DFT results

crystal	case	functional	remark	log10(R_W(110)/R_SiO₂) for uptake at 150 °C	log10(R_W(110)/R_SiO₂) for uptake at 250 °C
clean (110) surface of tungsten in comparison with amorphous SiO₂ bearing 4.1 OH per square nanometer	initial uptake of HfCl4 after the inhibitor CF3COOH (100 Pa; a layer with a one-molecule gap in each cell wherever it stays), at 10 Pa precursor	transition-state theory on r²SCAN+rVV10 (no better than guessing on published processes)	this method missed its lab check on sticking probabilities; first steps on ideal surfaces, not a film's selectivity; one patch of a glass that a learned potential made; the slab has a lower form; this approach missed its lab check on selectivity; uptake on W(110) is rough	0.0	0.0